First-principles data

formula  space group  system  method  remark  result
gaseous MnOBr2  -  name: dibromooxomanganese  CCSD(T)//ωB97X-D3(BJ)  not checked against measurements  vertical detachment energy of the anion 4.45 eV
hydroxylated m-HfO2(-111) slab with 2.3 singly coordinated and 2.3 bridge-bonded OH groups per nm² of surface  -  C atom (bonded to 3 H and C; one of 2 alike) of intact adsorbed acetone, coverage 0.76 per nm²  HSE06 ΔSCF on r2SCAN+rVV10 geometries  not checked against measurements; a bond of the surface opens  core-level C 1s binding-energy shift (relative to C bonded to 3 H and C in gaseous acetone) -1.17 eV
interstitial Ir in amorphous Ru50Ta50  -  relaxed from the largest voids, mean over sites  r2SCAN meta-GGA  a learned potential made the glass  q_Bader(Ir) at the lowest-barrier saddle point -1.35 e; atomic volume of Ir from Bader analysis, saddle point of the easiest hop 20.0 Å³; atomic magnetic moment of Ir at the saddle of the minimum-barrier hop 0.0 Bohr magnetons; closest-atom distance from Ir at the transition state of the lowest-barrier diffusion hop 2.48 Å
bare Mo(110) vs. amorphous Si3N4, NH2 and NH densities 4.3 and 4.3 nm⁻²  -  initial uptake of bis(tert-butylimido)bis(dimethylamido)molybdenum after the inhibitor butanal (100 Pa; a layer with a one-molecule gap in each cell wherever it stays), precursor at 10 Pa  transition-state theory on optB88-vdW//r2SCAN+rVV10 (no better than guessing on published processes)  r2SCAN+rVV10 missed its lab check on sticking probabilities; first steps on ideal surfaces, not a film's selectivity; one patch of a glass that a learned potential made; the slab has a lower form; this approach missed its lab check on selectivity; uptake on Mo(110) may be too low  log10 of the uptake rate ratio of Mo(110) to Si3N4 at 150 °C -56.6; log10 of the uptake rate ratio of Mo(110) to Si3N4 at 250 °C -46.2; log10 of the uptake rate ratio of Mo(110) to Si3N4 at 350 °C -39.1
gas-phase reaction IrF4 → IrF3 + F  -  -  RPBE//PBE0-D3(BJ)  not checked against measurements  enthalpy of reaction at 298 K 393.0 kJ/mol
dipolar dissociation (DD) channel e⁻ + IrHCl → Cl⁻ + [IrH]⁺ + e⁻ (gas phase)  -  -  PBE0-D3(BJ)//ωB97X-D3(BJ)  not checked against measurements  thermochemical threshold at 0 K 8.67 eV
self-trapped-hole peroxide center with net charge +2 in amorphous In-Ga mixed oxide ([In]:[Ga] = 1:5)  -  on atoms within a few Å of an O site at the top of the valence band, originally bonded to Ga at 1.77 Å, Ga at 1.81 Å  r2SCAN meta-GGA  a learned potential made the glass; not checked against measurements, and a related check on crystals missed; one site in one model; the holes would rather be in the valence band  (2+/0) defect level below the bottom of the conduction band 1.75 eV; (2+/0) defect level above the top of the valence band -0.08 eV
gas-phase dissociation GaH2(OiPr) → GaH2 + OiPr  -  -  ωB97M-V//ωB97X-D3(BJ)  not checked against measurements  0 K bond dissociation energy 4.03 eV
rock-salt silver(I) fluoride  -  r2SCAN structure  GGA-PBEsol  it has a gap, or nearly one, in some functional, so may be no metal; the lattice has imaginary phonons at 295 K in one or more functionals  vF (Fermi-surface average) 3.26 ×10⁵ m/s
rutile germania  No. 136  C_O defect, neutral, 1e20 defects/cm³, averaged over directions  HSE06 (partly with r2SCAN force constants) + T-matrix and Boltzmann transport  the same calculation in r2SCAN missed its lab check; the change in the bonds probably reaches beyond the atoms calculated  drop in κ_lat at T = 300 K 13 %; added lattice thermal resistivity Δ(1/κL) at 300 K 2.7 m K/kW
second intermediate in the aqueous cleavage of the Si-N bond of Si(OSiH3)3-NHSiH3 (a cluster model of silicon oxynitride) by HF2⁻  -  3 further explicit waters, etchant at 1 mol/L, associative path; at this point: adduct  ωB97M-V/SMD//B3LYP-D4  -  bond order (Wiberg) of the Si–N linkage to the departing fragment 0.45; intrinsic atomic orbital (IAO) charge on the Si center 1.87 e; IAO atomic charge on the departing N atom -0.94 e; Wiberg bond index of the newly formed Si–F bond 0.48
Pt(CO)3(PH3) → Pt(CO)2(PH3) + CO (gas phase)  -  -  ωB97M-V//ωB97X-D3(BJ)  not checked against measurements  0 K bond dissociation energy 0.67 eV
the gas-phase dissociative ionization e⁻ + SiFBr2I → SiBr2I + F⁺ + 2 e⁻  -  -  CCSD(T)//ωB97X-D3(BJ)  not checked against measurements  thermochemical threshold at 0 K 23.68 eV
Ge–Ge bond-breaking reaction of F⁻ with GeH(GeH3)(SiH3)-GeH3, a cluster model for SiGe, in water  -  3 further explicit waters, etchant at 1 mol/L, direct path with no adduct  ωB97M-V/SMD//B3LYP-D4  this method missed its lab check; ωB97M-V's barriers for Ge and SiGe are far above those from measured etch rates  contribution of the gas-phase electronic energy to Δ‡G at T = 25 °C 44.0 kJ/mol; continuum solvation correction ΔΔG_solv to the free-energy barrier at 25 °C 72.4 kJ/mol; zero-point vibrational energy (ZPVE) contribution to the Gibbs energy of activation at 25 °C -8.7 kJ/mol; thermal enthalpy part of the Gibbs energy barrier at 25 °C 0.1 kJ/mol; entropy term (-TΔS) of the free energy barrier at 25 °C 55.6 kJ/mol
a-Si3N4 surface at coverages of 4.3 nm⁻² for NH2 and 4.3 nm⁻² for NH  -  O atom (in CO2; bonded to C, and to Si of the surface) of reacted CO2 (turned into CH2NO2 (with NH2 from the slab, on Si)), coverage 0.86 per nm²  PBEsol ΔSCF on r2SCAN+rVV10 geometries  its lab check passed, but had no case like this; one small patch, and a learned potential made the glass; the surface is metastable, as it has a lower form; other products may be lower  EB(O 1s) (adsorbate-free surface E_vac = 0, calibrated to one experimental line) 537.02 eV
a single Cu adatom on Mo(100)  -  -  GGA-PBEsol  the same calculation in r2SCAN+rVV10 missed its lab check on barriers; probably depends on the cell's size  exchange diffusion barrier with a surface atom 1.125 eV
Cd-substituted wurtzite ZnO (16.7% cation-site substitution)  -  stress-free, one quasi-random Zn40Cd8O48 cell, uniform polarization reversal through the layered hexagonal structure  GGA-PBEsol  the same calculation in r2SCAN+rVV10 missed its lab check; real films switch at far lower fields  forward intrinsic coercive field (maximum-slope estimate from the switching path) 17.8 MV/cm; intrinsic coercive field from the maximum slope of the switching path, backward 18.1 MV/cm
amorphous Al2O3 with 7.2 OH per nm²  -  Si atom (bonded to 4 Cl, and to O of the surface) of intact adsorbed SiCl4, coverage 0.90 per nm²  r2SCAN ΔSCF on r2SCAN+rVV10 geometries  its lab check passed, but had no case like this; one small patch, and a learned potential made the glass; the surface is metastable, as it has a lower form; a bond of the surface opens  EB(Si 2p3/2) (adsorbate-free surface E_vac = 0, calibrated to one experimental line) 108.66 eV
Al on Hf's site in a stack of monoclinic HfO2(001) between Ti3AlC(001) electrodes  -  2.8 Å from the electrode's outer plane at interface 1, at a site bonded to 6 O, 7.5×10¹³ per cm²  r2SCAN meta-GGA  one site in one model; only its sign was checked against measurements  ΔΦe, positive for increasing effective work function 0.18 eV
the gas-phase ligand exchange BBr3 + AlH3 → BHBr2 + AlH2Br  -  -  transition-state theory with Eckart tunneling on CCSD(T)//ωB97X-D3(BJ)  not checked against measurements; in ωB97M-V at 300 °C it's limited by collisions, so only an upper bound; overstated, as the saddle lies below the reactants; its basis overbinds saddles with such heavy atoms, so the barrier is probably too low  log₁₀ of the rate coefficient in cm³ molecule⁻¹ s⁻¹ at 100 °C in the high-pressure limit -9.4; log₁₀ of the rate coefficient in cm³ molecule⁻¹ s⁻¹ at 200 °C in the high-pressure limit -9.3; log₁₀ of the rate coefficient in cm³ molecule⁻¹ s⁻¹ at 300 °C in the high-pressure limit -9.3; log₁₀ of the rate coefficient in cm³ molecule⁻¹ s⁻¹ at 400 °C in the high-pressure limit -9.2
low-density a-InGaZnO4 (ρ = 4.75 g/cm³)  -  O atom (bonded to 2 In and 1 Ga; 3.37 Å from the defect) at interstitial H (charge +1; as a hydroxyl; nearest metals Ga at 2.5 Å, In at 2.8 Å, In at 2.9 Å, In at 3.0 Å and In at 3.0 Å)  r2SCAN meta-GGA  not checked against measurements; a learned potential made the glass; includes a lasting rearrangement of the glass; without the cell's charged background, about 0.2 eV higher per unit of positive charge; with the core hole its sign may differ  ΔEB(O 1s, initial state) with respect to the pristine-film O average -0.27 eV; defect-induced initial-state shift in the O 1s binding energy of the same atom 0.18 eV
(101) surface of α-cristobalite SiO2 with a single-silanol density of 4.9 nm⁻²  -  surface O atom (bonded to Si, and to In of the adsorbate; accepting an H bond from O; 0.4 Å below the adsorbate-free surface's top heavy atom) beside the adsorbed product of the step O-H* + InMe3 → O-InMe2* + CH4, coverage 0.61 per nm²  r2SCAN on r2SCAN+rVV10 geometries  the product may have lower forms  net Bader charge of the oxygen atom in the ground state -1.52 e; QTAIM charge of O in the presence of the core hole, including the hole's charge -0.86 e
gas-phase ion-pair formation e⁻ + HfCl2(OtBu) → HfCl(OtBu)⁺ + Cl⁻ + e⁻  -  -  B2GP-PLYP-D3(BJ)//ωB97X-D3(BJ)  not checked against measurements  thermochemical threshold at 0 K 8.20 eV
am-Ga2O3  -  O atom (bonded to 3 Ga; 2.86 Å from the defect) at interstitial H (charge -1; as H on metal; nearest metals Ga at 1.5 Å, Ga at 2.9 Å, Ga at 2.9 Å, Ga at 3.0 Å and Ga at 3.0 Å)  LAK on r2SCAN geometries  such values missed their lab check; a learned potential made the glass; usually not the lowest form at this charge; includes a lasting rearrangement of the glass  ¹⁷O quadrupolar coupling constant C_Q 3.60 MHz